crystal	symmetry	case	theory	calculated band gap [eV]
ScGa₂BP₄	Pm, monoclinic	under 4 GPa pressure	PBE0	2.08
BiSbSTe₂	-	freestanding sheet	hybrid DFT (HSE06)	1.17
SnPb₂Se₂Te	P3̄m1, trigonal	-	DFT (PBE)	0.27
Bi₂Sb₂Te₃Se₃	-	freestanding sheet, +1.6% in-plane biaxial strain	DFT (PBEsol)	0.32